DFT results

crystal  system  theory  remark  isotropic ²⁹Si hyperfine parameter A_iso [MHz]  ²⁹Si anisotropic hyperfine parameter b (with A∥ = a + 2b) [MHz]
β-silicon carbide  Si_C, 3C polytype, charge +1, spin 1/2, about Cs symmetry, nucleus: Si with 3 C at 1.87 to 1.88 Å and 1 Si at 2.16 Å, 2.16 Å from the atom with the most spin  PBEsol on HSE06 geometries  the isotropic part lacks core polarization  5.96  -1.11
diamond cubic silicon  Beᵢ, charge +1, spin 1/2, about D3d symmetry, nucleus: Si with 4 Si at 2.35 to 2.36 Å, 3.56 Å from the atom with the most spin, mean of 2 alike  r2SCAN on HSE06 geometries  the isotropic part lacks core polarization  -49.8  0.35